We ran PET-OMat-S (machine-learned potential) on trigonal intermetallic CoRhNi<sub>2</sub>Cu<sub>2</sub> [No. 156] (superlattice with 1/1 periodicity) and found that its Hill shear modulus is 79.30 GPa, its isotropic Young's modulus in the Voigt–Reuss–Hill (VRH) scheme is 207.6 GPa, its elastic stiffness constant C<sub>11</sub> is 319.2 GPa, its elastic stiffness constant C<sub>12</sub> is 130.3 GPa, its elastic stiffness constant C<sub>13</sub> is 103.9 GPa and its elastic stiffness constant C<sub>33</sub> is 315.9 GPa.
We ran LAK on cubic intermetallic MgInNb<sub>6</sub> [No. 200] (superlattice with 1/1 periodicity) (remark: doubtful: it includes the strain energy of another functional's geometry) and found that its heat of formation is 0.13 eV atom⁻¹.
We ran DFT (LDA) on Pt2SeSTe2 [P3m1] (superlattice with a 2 + 2 repeat) and found that its density of states within about 0.4 eV of the Fermi energy is 0.308 states/eV per atom.
We ran DFT-PBEsol on TaMo [P4/nmm] (2 + 2 superlattice) and found that its c-axis resistivity–mean free path product is 7.834 10⁻¹⁶ Ω m².
We ran r2SCAN+rVV10 on a sheet of lead mercury telluride (PbHgTe<sub>2</sub>) (remark: doubtful: it includes the strain energy of another functional's geometry) and found that its heat of formation is -0.07 eV atom⁻¹.
When a sheet of ordered InSe<sub>0.5</sub>S<sub>0.5</sub> (180°-twisted bilayer with Se in the hollow position) is calculated with PBE+D3(BJ), the calculated band gap E<sub>g</sub> is 1.16 eV.
When orthorhombic Ga<sub>2</sub>Al<sub>2</sub>P<sub>3</sub>N [No. 38] (superlattice with 1/1 periodicity) is calculated with DFT (LDA), the average distance between each Al atom and its closest neighbour is 1.929 Å.
When monoclinic titanium tungsten vanadium oxide (TiWV<sub>2</sub>O<sub>8</sub>) [No. 3] (superlattice with 1/1 periodicity) is calculated with DFT-r2SCAN, the heat of formation is -2.75 eV atom⁻¹.
When a sheet of hafnium telluride (HfTe<sub>2</sub>) (parallel-stacked bilayer, Te on top of Te) is calculated with DFT-PBEsol, the work function Φ is 4.74 eV.
When Sc2TaVAl2As2 [Pm] (2 + 2 superlattice) is calculated with optB86b-vdW, the density of states within about 0.4 eV of the Fermi energy is 0.479 states/eV per atom.
We ran PET-OMat-S (machine-learned potential) on orthorhombic ordered NiGe<sub>0.5</sub>Si<sub>0.5</sub> [No. 26] and found that its Hill shear modulus is 55.97 GPa, its isotropic Young's modulus in the Voigt–Reuss–Hill (VRH) scheme is 149.1 GPa and its Γ-point frequency of the computational cell's topmost phonon branch is 362.5 1/cm.
When rhombohedral tin lead selenide (SnPb<sub>3</sub>Se<sub>4</sub>) [No. 160] is calculated with DFT (LDA) (remark: doubtful: it includes the strain energy of another functional's geometry), the heat of formation is -0.55 eV atom⁻¹.
When NbMoSe4 [P-6m2] is calculated with DFT (LDA), the density of states within about 0.4 eV of the Fermi energy is 0.394 states/eV per atom.
When trigonal Al<sub>2</sub>B<sub>2</sub>N<sub>2</sub>AsP [No. 156] (superlattice with 3/3 periodicity) is calculated with DFT-PBEsol (remark: doubtful: the gap is so narrow that the bands may be inverted), the electron band mass is 0.28 m_0.
We ran RPBE on trigonal europium cadmium antimonide (EuCd<sub>2</sub>Sb<sub>2</sub>) [No. 164] (remark: doubtful) and found that its density of states within about 0.4 eV of the Fermi energy is 0.065 states/eV per atom and its spin polarization near the Fermi level is 34.97 %.
We ran DFT-r2SCAN on hexagonal PbGeC<sub>2</sub> [No. 186] (remark: doubtful: it includes the strain energy of another functional's geometry) and found that its heat of formation is 0.99 eV atom⁻¹.
When monoclinic intermetallic RuRhCoNi [No. 7] (superlattice with 2/2 periodicity) is calculated with PET-OMat-S (machine-learned potential), the incompressibility is 220 GPa.
When a sheet of Bi<sub>2</sub>SeTe<sub>2</sub> (two monolayers in the same orientation, tellurium above selenium) is calculated with DFT (LDA), the electron affinity χ is 4.88 eV.
We ran PBE+D3(BJ) on a sheet of ordered In<sub>0.5</sub>Ga<sub>0.5</sub>Te (parallel-stacked bilayer, Te on top of Te) (remark: doubtful) and found that its IP is 5.19 eV.
We ran DFT-PBEsol on SnGeSi4 [Pmma] (2 + 2 superlattice) and found that its average distance from Sn to its 4 nearest neighbors is 2.551 Å.
We ran PBEsol+SOC on orthorhombic WGeSi [No. 65] and found that its density of states within about 0.4 eV of the Fermi energy is 0.200 states/eV per atom.
We ran DFT-HSE06 on monoclinic Al<sub>2</sub>GaInAsP<sub>2</sub>Sb [No. 6] (superlattice with 1/1 periodicity) and found that its calculated band gap E<sub>g</sub> is 0.67 eV.
We ran HSE06@PBE on a sheet of cadmium indium aluminum sulfide (CdInAlS<sub>4</sub>) (2L, θ = 180°, S aligned over a deeper S atom) (remark: doubtful) and found that its electron affinity χ is 3.87 eV.
When tetragonal NiCoSi<sub>2</sub>Ge<sub>2</sub> [No. 123] (superlattice with 2/2 periodicity) is calculated with revPBE, the density of states within about 0.4 eV of the Fermi energy is 0.298 states/eV per atom.
We ran DFT-HSE06 on a sheet of molybdenum telluride (MoTe<sub>2</sub>) (double layer, interlayer rotation 180°, Te at the Mo top site) and found that its calculated band gap E<sub>g</sub> is 1.42 eV.
When a sheet of zirconium chloride (ZrCl) (double layer, interlayer rotation 180°, Cl at the Zr top site) is calculated with DFT (LDA), the bilayer binding energy is 0.199 J/m².
When tetragonal Ga<sub>2</sub>In<sub>2</sub>Sb<sub>3</sub>P [No. 111] (superlattice with 2/2 periodicity) is calculated with DFT (LDA), the mean atomic volume is 28.2 Å³ per atom.
When ceria (CeO<sub>2</sub>) is calculated with revPBE, the hole effective mass (harmonic mean over directions) is 1.496 m_0.
We ran HSE06@PBE on a sheet of BiSbSeTe<sub>2</sub> (two monolayers in the same orientation, tellurium above bismuth) (remark: doubtful) and found that its electron affinity χ is 4.84 eV.
When a sheet of Ge<sub>2</sub>Sb<sub>2</sub>S<sub>5</sub> (bilayer, 0° twist, S over deeper-lying S) is calculated with r2SCAN+rVV10, the a-axis length is 3.847 Å, the avg. NN distance r<sub>NN</sub> is 2.668 Å, the separation of the outermost nuclei along the surface normal is 28.24 Å and the centre-to-centre interlayer spacing is 15.55 Å.
When a sheet of indium selenide (InSe) is calculated with HSEsol, the calculated band gap E<sub>g</sub> is 2.37 eV.
We ran BLYP on hexagonal cesium calcium chloride (CsCaCl<sub>3</sub>) [No. 194] and found that its calculated band gap E<sub>g</sub> is 4.93 eV.